formula  case  functional  closest phosphorus–nitrogen distance, charge state -5 [angstrom]  P off-site displacement, q = -5 [angstrom]
beta-silicon nitride  P_Si  hybrid DFT (HSE06)  1.86  2.41